First-principles data

Formula  Symmetry  Theory  Reflectance at a wavelength of 450 nm [%]  Reflectance at a wavelength of 550 nm [%]  Reflectance at a wavelength of 633 nm [%]  Reflectance at a wavelength of 650 nm [%]
NbSc5C4  C2/m, no. 12  r2SCAN  31  42  51  51
Sc6SnAs2S3  C2/m  r2SCAN  35  38  39  38
Ag4Mg2Sc3  P-3m1, no. 164  r2SCAN  49  49  57  58
Pd9Y2Sb  P4/mmm, no. 123  r2SCAN  53  53  50  50
CaMg6Ni6  Immm  r2SCAN  49  54  62  63
CaLa2Ag2Al7  R-3m  r2SCAN  62  62  62  62
Al4MgY  P-3m1, no. 164  r2SCAN  70  67  65  66
NiLa3N  Pnma, no. 62  r2SCAN  44  47  51  51
IrMg2Li  Fm-3m, no. 225  r2SCAN  60  64  67  66
Ru5Hf4Mg  P4/mmm, no. 123  r2SCAN  47  46  51  51
Al6ZnAg3  P-3m1, no. 164  r2SCAN  81  82  83  83
Ga6HfSc5  Immm, no. 71  r2SCAN  56  58  60  60